{"formula": "amorphous SiO2 with 4.1 OH per nm²", "case": "reaction O-[C4H12NSi]* + Mo(NMe2)4 → O-Mo(NMe2)3* + [C4H12NSi]NMe2 (Mo(NMe2)4 = tetrakis(dimethylamido)molybdenum) at a full inhibitor layer of bis(dimethylamino)dimethylsilane (bound by SiMe2(NMe2)2 + H* → SiC4H12N* + C2H7N; 2.1 per nm²), 1.45 nm² cell, gas at 10 Pa", "xc": "transition-state theory on optB88-vdW//r²SCAN+rVV10", "remark": "not checked against measurements; from a constrained structure, not a true saddle; one patch of a glass that a learned potential made; the slab has a lower form; with estimated vibrations", "log10 of the rate constant of the reaction from the adsorbed state in s⁻¹ (250 °C)": -18.3}
{"formula": "amorphous HfO2 with 6.7 OH per 100 Å² of surface", "case": "reaction O-H* + HfCp(OMe)3 → O-Hf(C5H5)(OMe)2* + MeOH (HfCp(OMe)3 = (cyclopentadienyl)trimethoxohafnium) at a full inhibitor layer of acetic acid (bound by AcOH + OH* → C2H3O2* + H2O; 6.7 per nm²), less one molecule per cell,, 1.19 nm² cell, gas at 10 Pa", "xc": "transition-state theory on r²SCAN+rVV10", "remark": "not checked against measurements; a spectator ligand has slipped on or left its metal; an unconfirmed saddle; one patch of a glass that a learned potential made; other bonds change too; with estimated vibrations", "log10 of the net rate per site in s⁻¹, ignoring competing reactions (150 °C)": -3.6, "log10 of the net rate per site in s⁻¹, ignoring competing reactions (250 °C)": -4.3, "log10 of the net rate per site in s⁻¹, ignoring competing reactions (350 °C)": -4.8}